| Crystal | Space group | Case | Theory | Average bond length from As to its 4 closest atoms [Å] |
|---|---|---|---|---|
| ordered GaAs<sub>0.5</sub>P<sub>0.5</sub> | Pca2<sub>1</sub> | superlattice, 2/2 stacking | HSE06 | 2.451 |
| UAs2O6 | C2/m | - | r²SCAN+D3(BJ) | 1.943 |
| Ag<sub>2</sub>AsPSe<sub>2</sub> | Pmn2<sub>1</sub> | superlattice, 2/2 stacking | r2SCAN | 2.489 |